First-principles data

The (100) surface of ErCu2Si2 (I4/mmm) (7.8 Å film) was studied in DFT-PBEsol, where its calculated band gap equals 0.00 eV.